Calculated properties

Crystal & System & Functional & Remark & Activation barrier from the separately adsorbed reactants [eV] \\
\hline
the reaction AlH3Cl* + MoO2Cl* → MoHO2Cl* + AlH2Cl* on Mo(110) & - & rev-vdW-DF2 & this method missed its lab check; a bond is so stretched that an adsorbate may be little more than its pieces; the barrier may be far too high, as the path may not begin at the reactant's lowest pose; the path may not begin at the reactant's pose; only an estimate, as no saddle converged & 1.09 \\
reaction Ru(chd)(CO)3* + O* → Ru(cyclo[CH2CHCHCHCHCH])(CO)3* + OH* on Ru(0001) precovered with 5.0 O per nm² & 1.59 nm² cell, chd: 1,3-cyclohexadiene & optB88-vdW//rev-vdW-DF2 & the same calculation in rev-vdW-DF2 missed its lab check on clean surfaces' barriers & 1.29 \\
reaction Co(tmeda)Cl2* + H* → Co(tmeda)Cl* + HCl* on Co/Si-terminated CoSi(100) & tmeda: tetramethylethylenediamine & r2SCAN+rVV10//rev-vdW-DF2 & the same calculation in rev-vdW-DF2 missed its lab check; the energy of spin polarization is rev-vdW-DF2's; the barrier may be far too high, as the path may not begin at the reactant's lowest pose; probably too high; only an estimate, as no saddle converged; the slab's lower magnetic state isn't used & 1.71 \\
step in which surface-bound Al(CH3CH(CH2)CH3)2 and ScI3 react to leave Al(CH3CH(CH2)CH3)2I and ScI2 bound to the (111) face of Al3Sc terminated by aluminum and scandium & - & optB88-vdW//rev-vdW-DF2 & the same calculation in rev-vdW-DF2 missed its lab check; close to its periodic image, so may depend on the cell's size & 1.40 \\
Langmuir–Hinshelwood reaction NH3* + I* → NH2* + HI* on the Si termination of IrSi(011) (axis convention b < a < c) & - & rev-vdW-DF2 & this method missed its lab check & 1.52 \\
reaction Rh(acac)3* + H* → Rh(acac)2* + Hacac* on Rh(211) & Hacac: acetylacetone (enol), acac: acetylacetonate & RPBE//rev-vdW-DF2 & the saddle is only one stage's, and another may be higher; DFT didn't follow the whole path & 2.12 \\
hydrogen abstraction from CH3OH* by acac*, yielding CH3O* and Hacac*, on Ir(111) & Hacac: acetylacetone (enol), acac: acetylacetonate & r2SCAN+rVV10//rev-vdW-DF2 & the same calculation in rev-vdW-DF2 missed its lab check; the top lies below the separated reactants or products & 0.07 \\
reaction between surface-bound Ta(NH)F3 and one hydrogen adatom to give Ta(NH)F2 and HF, both adsorbed, on the N-terminated (10-11) face of epsilon-phase TaN & - & optB88-vdW//rev-vdW-DF2 & the same calculation in rev-vdW-DF2 missed its lab check; only an estimate, as no saddle converged; a reactant or product has no intact minimum & 2.90 \\
step in which adsorbed CCHCHCHC and adsorbed O react to give adsorbed CCHCCHC and adsorbed OH on Ni(111) & - & r2SCAN+rVV10//rev-vdW-DF2 & the same calculation in rev-vdW-DF2 missed its lab check; a much lower path may exist & 1.89 \\
the reaction Si3H8* + Cl* → SiH3SiH2SiH2* + HCl* on Si-terminated Mo3Si(110) & - & optB88-vdW//rev-vdW-DF2 & the same calculation in rev-vdW-DF2 missed its lab check & 1.22 \\
reaction H2* + Cl* → HCl* + H* on Ru/Si-terminated CsCl-type RuSi(110) & - & rev-vdW-DF2 & this method missed its lab check & 0.76 \\
the reaction TiBr4* + AlI2* → AlBrI2* + TiBr3* on Al-terminated γ-TiAl(110) & - & r2SCAN+rVV10//rev-vdW-DF2 & the same calculation in rev-vdW-DF2 missed its lab check; the energy of spin polarization is rev-vdW-DF2's; the slab's lower magnetic state isn't used; further bonds break past the saddle & 0.32 \\